Task: estimate the GGA-PBE result for IrPa2Sb4 (space group P-4m2).
Answer: E_form -0.60 eV atom⁻¹

Task: estimate the r2SCAN+rVV10 result for HgThTe (space group P4/nmm).
Answer: E_form -0.88 eV atom⁻¹

Task: estimate the r2SCAN+rVV10 result for TlAsS2 (space group P1) (ISPIN = 1).
Answer: E_form -0.29 eV atom⁻¹

Task: estimate the r2SCAN meta-GGA result for Li2MgCl4 (space group Imma).
Answer: E_form -2.12 eV atom⁻¹

Task: estimate the HSE06 hybrid DFT result for ordered TlMg0.5Cd0.5F3 (space group P4/mmm).
Answer: E_form -2.50 eV atom⁻¹

Q: What does GGA-PBE give for ScLaAs2 (space group R-3m)?
A: The E_form is -1.43 eV atom⁻¹.

Q: What does r2SCAN meta-GGA give for OsU2B6 (space group Pbam)?
A: The E_form is -0.55 eV atom⁻¹.

Task: estimate the r2SCAN meta-GGA result for ThTl6I10 (space group C2/m).
Answer: E_form -0.95 eV atom⁻¹

Q: What does r2SCAN0 give for ScLiRb2F6 (space group Fm-3m)?
A: The E_form is -3.68 eV atom⁻¹.

Q: What does r2SCAN+rVV10 give for RhAgRb2I6 (space group Fm-3m)?
A: The E_form is -0.82 eV atom⁻¹.

Q: What does GGA-PBE give for AuY2GdO4 (space group P4/mmm)?
A: The E_form is -2.86 eV atom⁻¹.

Task: estimate the r2SCAN meta-GGA result for OsMoVB6 (space group P3m1) (ISPIN = 1).
Answer: E_form -0.46 eV atom⁻¹

Q: What does r2SCAN meta-GGA give for WMnSr2O6 (space group P2_1/c)?
A: The E_form is -2.79 eV atom⁻¹.

Q: What does r2SCAN+rVV10 give for Pt2W3Ta11Se2 (space group P4mm)?
A: The E_form is -0.36 eV atom⁻¹.

Q: What does r2SCAN+rVV10 give for antiperovskite AlLa3N (space group Pm-3m)?
A: The E_form is -0.91 eV atom⁻¹.

Task: estimate the HSE06 hybrid DFT result for ordered CaGe0.5Si0.5N2 (space group Cm).
Answer: E_form -0.90 eV atom⁻¹